1. ScPtCo$_{2}$ (P4/mmm, no. 123), under 10 GPa: DFT-HSE06 net magnetic moment μ 0.71 Bohr magnetons per atom
2. NaTlTe2 (P-6m2): DFT-HSE06 (remark: doubtful) computed minimum direct band gap 0.691 eV
3. Zn$_{2}$SiO$_{4}$ (Cmmm, no. 65): DFT-HSE06 computed minimum direct band gap 3.838 eV; vs measured: Zn2SiO4 (willemite, R-3): band gap 5.4 eV
4. Au$_{3}$AgZn$_{4}$ (R-3m, no. 166), under 10 GPa: DFT-PBEsol (remark: without LO-TO splitting) maximum zone-center phonon frequency (no LO-TO splitting) 189 cm⁻¹
5. MgCdHg2Te4 (Pm): DD-r2SCANH+SOC computed band gap 1.01 eV
6. Mn$_{2}$Co$_{4}$Al$_{3}$In$_{3}$ (I4/mmm, no. 139): r2SCAN+rVV10 net magnetic moment μ 0.80 Bohr magnetons per atom
7. NaRb2TlF6 (R-3), -1.5% biaxial strain in the (0001) plane: DFT (LDA) E$_{strain}$ 1.547 meV/atom, half-trace of the in-plane stress tensor (compression negative) -1.036 GPa
8. BaNi$_{2}$As$_{2}$ (C2/m, no. 12): rSCAN (remark: doubtful: it includes the strain energy of another functional's geometry) E$_{form}$ -0.72 eV per atom